At the PET-OMat-S (machine-learned potential) level, La$_3$FeSn [P4mm, No. 99] (remark: without LO-TO splitting) shows a highest zone-center phonon of 169 cm-1.
At the DFT-r2SCAN level, Sc5PdGa4 [P4/mmm] shows a volume of 18.5 Å³/atom.
According to DFT-PBEsol, FeCu$_7$ [I4/mmm, No. 139] has a magnetic moment of 0.36 μB/atom.
At the DFT-r2SCAN level, HfZrSiP [P$\bar{6}$m2, No. 187] shows a density of states within about 0.2 eV of the Fermi level of 0.588 states/eV per atom, a shear modulus (Hill average) of 64.64 GPa, a Young's modulus (Hill average) of 166.1 GPa, an elastic constant C11 of 168.7 GPa, an elastic constant C12 of 90.12 GPa and an elastic constant C13 of 106.3 GPa.
According to MACE-MPA-0 (machine-learned potential), Mn2SeTe [P3m1] (on the lattice of Cd2SeTe) has a shear modulus (Hill average) of 16.29 GPa, a Young's modulus (Hill average) of 41.83 GPa, an elastic constant C11 of 51.23 GPa, an elastic constant C12 of 20.57 GPa, an elastic constant C13 of 20.33 GPa and an elastic constant C33 of 67.17 GPa.
According to DFT-PBEsol, CdInBr$_3$ [Pnma, No. 62] has a computed smallest direct gap of 1.954 eV.
According to r²SCAN+D3(BJ), WSBr$_4$ [P$\bar{1}$, No. 2] (constrained to the WSCl$_4$ lattice) has an onset of strong absorption (10 per μm) of 1.580 eV, a reflectance at 589 nm of 31.66 %, a refractive index at 589 nm of 3.073, an extinction coefficient at 589 nm of 1.183, a refractive index at 193 nm of 1.864 and an extinction coefficient at 193 nm of 1.021.
At the DFT-PBEsol level, In$_5$GaSb$_6$ [P3m1, No. 156] (P = 8 GPa) shows a volume of 29.2 Å³/atom.
At the DFT-PBEsol level, TiCoNi$_2$ [P4/mmm, No. 123] ((001) biaxial strain, ε = -1%) shows a density of states within about 0.2 eV of the Fermi level of 0.742 states/eV per atom, a mean Fermi velocity of 2.149 10⁵ m/s, a spin polarisation near the Fermi level of -53.90 %, a largest spin moment on one atom of 0.495 μB, a magnetocrystalline anisotropy (positive for an easy axis) of 0.003 meV/atom and a magnetocrystalline anisotropy per volume (positive for an easy axis) of 0.043 MJ/m³.
According to GFN1-xTB (tight binding), Pb3CdTe4 [P-43m] (remark: without LO-TO splitting) has a highest zone-center phonon of 152 cm-1.
At the DFT-PBEsol level, PtAuAs$_2$ [P$\bar{3}$m1, No. 164] shows a lowest optical phonon at the zone centre (negative if imaginary) of 29.74 cm⁻¹.
At the EAM (force field) level, Co$_2$AgCu$_2$ [I4mm, No. 107] shows an elastic constant C44 of 63.30 GPa, a Poisson's ratio (Hill average) of 0.359, a longitudinal speed of sound in a polycrystal of 4.484 km/s, a transverse speed of sound in a polycrystal of 2.101 km/s and an elastic Debye temperature of 300.5 K.
According to TPSS, NbWRuCu$_5$ [Pmm2, No. 25] (remark: doubtful: the average over energy may be far from the value at the Fermi level itself, and can even change the other way) has a density of states within about 0.2 eV of the Fermi level of 1.015 states/eV per atom.
At the rev-vdW-DF2 level, AgSc$_2$AlO$_5$ [P3m1, No. 156] shows a computed smallest direct gap of 0.335 eV.
At the DFT-PBEsol level, Lu$_2$Fe$_2$O$_3$Se$_2$ [I4/mmm, No. 139] shows a volume of 14.6 Å³/atom.
According to DFT-r2SCAN, VSe [P63/mmc] (-1.2% biaxial strain in the (10-10) plane) (remark: not the ground state) has a lattice constant c of 6.124 Å, a density of 5.681 g/cm³, a mean distance to the nearest neighbour of 2.663 Å, a shortest distance from Se to its first shell of neighbours of 2.663 Å, a longest distance from Se to its first shell of neighbours of 2.678 Å and a strain normal to the (10-10) plane of 0.961 %. As measured, unstrained VSe (NiAs type, P63/mmc) has a = 3.66, c = 5.95 Å (298 K).